{"compound": "Zn₂CdCaTe₄", "space_group": "R3m", "method": "MACE-MPA-0 (machine-learned potential)", "remark": "doubtful: the cell is unstable against strain in DFT", "elastic constant C11 [GPa]": 48.24, "elastic constant C12 [GPa]": 26.58, "elastic constant C13 [GPa]": 22.89, "elastic constant C33 [GPa]": 68.55, "elastic constant C44 [GPa]": -2.01}
{"compound": "ScNbSn", "space_group": "P4/nmm", "method": "hybrid DFT (HSE06)", "remark": "doubtful: the cell is unstable against strain in DFT", "elastic constant C11 [GPa]": 88.99, "elastic constant C12 [GPa]": 144.7, "elastic constant C13 [GPa]": 72.03, "elastic constant C33 [GPa]": 202.9, "elastic constant C44 [GPa]": 44.59}